Calculated properties

Task: estimate the r²SCAN+U result for Sr3YCr2O8 (P1, No. 1).
Answer: average frequency weighted by the Sr partial VDOS 151 cm-1, average frequency weighted by the Y partial VDOS 166 cm-1, average frequency weighted by the Cr partial VDOS 329 cm-1 and average frequency weighted by the O partial VDOS 394 cm-1

Q: What does DFT-r2SCAN give for SrAcAl3O7 (Cmm2, No. 35) (at T = 300 K)?
A: The median phonon MFP for thermal transport is 53 nm, the median heat-carrier speed is 2.9 km s⁻¹ and the median lifetime of heat-carrying phonons is 19 ps.

Q: What does r²SCAN+U with spin–orbit coupling give for CB electrons in BaNiF6 (barium hexafluoronickelate(IV)) (R-3m, No. 166)?
A: The maximum power factor per unit relaxation time (PF/τ) at 300 K is 37 ×10¹⁰ W/(m K² s), the maximum power factor per unit relaxation time (PF/τ) at 600 K is 41 ×10¹⁰ W/(m K² s) and the maximum power factor per unit relaxation time (PF/τ) at 900 K is 35 ×10¹⁰ W/(m K² s).

Task: estimate the HSE06 with spin–orbit coupling result for CB electrons in Nb3TeCl7 (P-3m1, No. 164) (remark: The electrons are so heavy that they may hop rather than move in bands, which the calculation assumes).
Answer: absolute Seebeck coefficient S(T = 600 K) at doping level N = 1e+18 cm⁻³ -782 μV/K, absolute Seebeck coefficient S(T = 600 K) at doping level N = 1e+19 cm⁻³ -584 μV/K, absolute Seebeck coefficient S(T = 600 K) at doping level N = 1e+20 cm⁻³ -385 μV/K and absolute Seebeck coefficient S(T = 600 K) at doping level N = 1e+21 cm⁻³ -181 μV/K

Q: What does DFT-r2SCAN give for SrAg(SO4)2 (P-1, No. 2) (at T = 300 K)?
A: The frequency below which phonons contribute 50% of κL is 52 cm-1 and the frequency below which phonons contribute 90% of κL is 168 cm-1.

Task: estimate the r²SCAN+U with spin–orbit coupling result for holes in the valence band of Rb2NiF6 (rubidium hexafluoronickelate(IV)) (Fm-3m, No. 225) (remark: The holes are so heavy that they may hop rather than move in bands, which the calculation assumes).
Answer: maximum power factor per unit relaxation time (PF/τ) at 300 K 9.1 ×10¹⁰ W/(m K² s), maximum power factor per unit relaxation time (PF/τ) at 600 K 7.3 ×10¹⁰ W/(m K² s) and maximum power factor per unit relaxation time (PF/τ) at 900 K 6.3 ×10¹⁰ W/(m K² s)

Task: estimate the DFT-r2SCAN result for ZrAsO4 (Cm, No. 8).
Answer: E_hull 45 meV atom⁻¹, cohesive energy per atom 5.81 eV atom⁻¹ and crystallographic density Dx 4.28 g/cm³

Q: What does DFT-r2SCAN give for MgTa2O6 (magnesium ditantalate) (P4_2/mnm, No. 136)?
A: The temperature coefficient of the band gap at 300 K is -0.24 meV/K, the zero-point motion correction to the bandgap is -506 meV, the band gap renormalization at 300 K is -528 meV, the temperature-induced bandgap shift from 0 K to 300 K is -22 meV and the average electronic permittivity εel is 4.70.

Q: What does DFT-r2SCAN give for O 1s core electrons in α-quartz silicon(IV) oxide (reference: IrO2, in space group 136)?
A: The core-level-to-VBM binding energy difference is 529.48 eV, the core-level shift is -0.52 eV, the initial-state contribution to the binding energy shift is -3.94 eV and the final-state screening contribution to the chemical shift is 3.41 eV.

Q: What does DFT-r2SCAN give for γ-molybdenum monocarbide?
A: The average linear thermal expansion coefficient at 300 K is 4.0 10⁻⁶/K, the mean coefficient of linear thermal expansion from 300 to 1000 K is 5.3 10⁻⁶/K, the fully quasi-harmonic thermal expansion coefficient at 300 K is 4.1 10⁻⁶/K, the Gruneisen constant at 300 K is 1.52, the rate of pressure rise with temperature at constant volume at 300 K is 4.3 MPa/K and the zero-point lattice expansion ΔV/V is 0.57 % of volume.
Experiment gives MoC (hexagonal) a linear thermal expansion coefficient of 5.76 10⁻⁶/K.

Q: What does HSE06 with spin–orbit coupling give for electrons in K2Cu2ThS4 (C2/m)?
A: The absolute Seebeck coefficient S(T = 900 K) at doping level N = 1e+18 cm⁻³ is -652 μV/K, the absolute Seebeck coefficient S(T = 900 K) at doping level N = 1e+19 cm⁻³ is -453 μV/K, the absolute Seebeck coefficient S(T = 900 K) at doping level N = 1e+20 cm⁻³ is -256 μV/K and the absolute Seebeck coefficient S(T = 900 K) at doping level N = 1e+21 cm⁻³ is -74 μV/K.

Task: estimate the DFT-r2SCAN result for PrZn2Al2 (I4/mmm, No. 139).
Answer: phonon contribution to the Helmholtz free energy (T = 50 K) 33 meV atom⁻¹, phonon contribution to the Helmholtz free energy (T = 100 K) 29 meV atom⁻¹, phonon contribution to the Helmholtz free energy (T = 200 K) 12 meV atom⁻¹, phonon contribution to the Helmholtz free energy (T = 298 K) -16 meV atom⁻¹, phonon contribution to the Helmholtz free energy (T = 600 K) -146 meV atom⁻¹ and phonon contribution to the Helmholtz free energy (T = 1000 K) -376 meV atom⁻¹

Q: What does HSE06 with spin–orbit coupling give for CB electrons in alpha-beryllium dibromide?
A: The maximum power factor divided by relaxation time at 300 K with a Seebeck coefficient magnitude of at least 100 μV/K is 5.1 ×10¹⁰ W/(m K² s) and the maximum power factor divided by relaxation time at 600 K with a Seebeck coefficient magnitude of at least 100 μV/K is 27 ×10¹⁰ W/(m K² s).

Q: What does DFT-r2SCAN give for Sr4AlTaO8 (Cmmm) (at 300 K)?
A: The κph is 6.2 W/mK, the kL (no isotope scattering) is 6.2 W/mK, the phonon thermal conductivity for a grain size of 100 nm is 4.2 W/mK, the lattice thermal diffusivity is 2.5 mm²/s, the constant-volume volumetric heat capacity ρc_v is 2.47 MJ/(m³ K) and the anharmonic phonon line width in % of frequency (heat-capacity-weighted average) is 2.3.

Q: What does r²SCAN+rVV10 give for LaHBr2 (P63/mmc)?
A: The root-mean-square displacement of La along one axis at 298 K is 0.102 Å, the root-mean-square displacement of H along one axis at 298 K is 0.162 Å and the root-mean-square displacement of Br along one axis at 298 K is 0.123 Å.

Q: What does r²SCAN+U+rVV10 and HSE06 give for Cs3CoBr5 (I4/mcm)?
A: The ε∞ is 2.87, the lattice contribution to the static dielectric constant is 2.69, the refractive index (RI) is 1.69, the Δn is 0.008, the optical reflectivity at photon energies below Eg is 0.066 and the electronic polarizability αe is 31.1 Å³ per formula unit.